DFT results

At the MACE-MPA-0 (machine-learned potential) level, Nb3CS2 (P-3m1, No. 164) (remark: without LO-TO splitting) shows a highest zone-center phonon of 579 cm-1.
At the LDA level, ZrSnSe4 (P2/m, No. 10) (constrained to the ZrSnS4 lattice) shows a density of states within about 0.2 eV of the Fermi level of 0.244 states/eV per atom.
At the GGA-PBEsol level, a sheet of Mn2P2S3Te3 (+1% biaxial strain in its plane) shows a magnetic moment of 0.86 μB/atom.
At the GGA-PBEsol level, BeO (F-43m, No. 216) ((111) biaxial strain, ε = -0.8%) shows a calculated band gap of 6.65 eV. In the lab, unstrained BeO (P63mc) shows a band gap of 10.6 eV.
According to EAM (force field), Ti2Ag (I4/mmm) (at 1.5 GPa) has a volume of 17.6 Å³/atom.
According to PBE+D2, a 2D form of H2MnO2 has a largest spin moment on one atom of 4.162 μB.
At the PET-OMat-S (machine-learned potential) level, vacancy-ordered double perovskite Rb2HfCl6 (Fm-3m) (remark: without LO-TO splitting) shows a highest zone-center phonon of 321 cm-1.
According to GGA-PBEsol, ScCu3Se3 (R-3, No. 148) has a hole mass (harmonic mean over directions) of 0.268 m_e.